[r²SCAN+rVV10] clean NiAl(110) surface, C atom (bonded to 3 H and C; one of 2 alike) of intact adsorbed AlMe2(OiPr), surface coverage 1.08 nm⁻²: C–H bond length = 1.09 angstrom, r(C-C) = 1.51 angstrom, z − z(top heavy atom of the adsorbate-free surface) = 3.6 angstrom